Computed values

decomposition of *CH3C(C)CHCC to *CH3C(C)CHC and *C on O-modified Ru(0001) (O adatom coverage 11.8 nm⁻²), in-plane cell area 1.02 nm² by rev-vdW-DF2 → C···C distance in the TS, breaking bond 2.05 Å, imaginary frequency of the transition state (magnitude, rigid slab) 380 cm-1, net charge on the adsorbate at the saddle point (Bader partitioning) -0.78 e, zero-point energy correction to the forward activation energy -0.07 eV
reaction cyclo[C(CHC)CHCHCHCH]* → CHCHCHC(CH)CHC* on Rh(111) precovered with 3.0 I per nm², in-plane cell area 1.01 nm² by rev-vdW-DF2 → C···C distance in the TS, breaking bond 2.00 Å, imaginary frequency of the transition state (magnitude, rigid slab) 450 cm-1, net charge on the adsorbate at the saddle point (Bader partitioning) -0.65 e, zero-point energy correction to the forward activation energy -0.07 eV